At the DFT-PBEsol level, the band of the O-H stretch of weakly hydrogen-bonded OH bonded to Si (2 modes per cell) at the reacting site before the step O-H* + Mo(NtBu)2(NMe2)2 → O-Mo(NtBu)2(NMe2)* + HNMe2 on (101)-oriented alpha-cristobalite SiO2 with 4.9 Q3 Si-OH surface sites per nm² (1.6 nm² cell) shows a mean internuclear distance r of the bonds taking part in the stretch of 0.985 Å. According to rev-vdW-DF2, the band of the Ge-Si stretch of SiH3 bonded to Ge (mixed with the motion of the slab's own bonds; one mode per cell) at the reacting site after the step SiH3Cl(g) → SiH3* + Cl* (at neighbouring atoms of two dimers in one row (bare Ge and bare Ge)) on Si(001)-(2×1) surface terminated with hydrogen except at the reaction site (2.4 nm² cell) (remark: the product may have lower forms) has a mean internuclear distance r of the bonds taking part in the stretch of 2.392 Å.